Computed values

DFT (r2SCAN) run on CsHfF5 (C2/m, monoclinic) finished: formation energy = -3.8 eV per atom